Within hybrid DFT (HSE06), Sr<sub>3</sub>ZnTaNbO<sub>9</sub> (P3m1, #156) (remark: doubtful: the cell and its end members may not have kept one structure) is found to have an energy of mixing from Sr3ZnTa2O9 and Sr3ZnNb2O9 in the P-3m1 structure of -0.312 meV/atom.